When a freestanding sheet of TiSnSe4 (C2/m, No. 12) (1L) is calculated with PBE+D3(BJ), the DOS within ~0.2 eV of E_F is 0.214 states/eV per atom.
When the (010) surface of CoNiGeSi (Pmc21) (5.9 Å film) is calculated with DFT-PBEsol, the DOS within ~0.2 eV of E_F is 0.534 states/eV per atom.
We ran DFT-r2SCAN on HfCoNiSi2(010) surface (C2/m, No. 12) (7.4-Å-thick slab) and found that its DOS within ~0.2 eV of E_F is 0.835 states/eV per atom.
When Fe2SiP(010) surface (Pmc21, No. 26) (17.7-Å-thick slab) is calculated with DFT-PBE (remark: doubtful), the DOS within ~0.2 eV of E_F is 0.984 states/eV per atom.
When MoReS2Te2 (Cm) is calculated with PBE+rVV10L, the DOS within ~0.2 eV of E_F is 0.438 states/eV per atom.
We ran DFT-PBEsol on MgZn(100) surface (Pmmn, No. 59) (6.2-Å-thick slab) (remark: doubtful) and found that its DOS within ~0.2 eV of E_F is 0.349 states/eV per atom.
We ran DFT-PBE on NbS2 (P63/mmc, No. 194) and found that its DOS within ~0.2 eV of E_F is 0.843 states/eV per atom.
When rocksalt ZrN(001) surface (Fm-3m, No. 225) (15.9-Å-thick slab) is calculated with DFT-r2SCAN, the DOS within ~0.2 eV of E_F is 0.326 states/eV per atom.